Simulation summary

According to DD-PBE0 on HSE06 geometries, As on Si's site next to interstitial C in diamond cubic Si [Fd-3m] (charge 0, spin 1/2, about Cs symmetry, nucleus: Si with 1 C at 1.85 Å and 3 Si at 2.35 to 2.44 Å, 1.85 Å from the atom with the most spin) (remark: sensitive to the k-mesh; the isotropic part lacks core polarization) has an isotropic ²⁹Si hyperfine coupling a of 26.3 MHz and an axial ²⁹Si hyperfine coupling b (A∥ = a + 2b) of -0.44 MHz.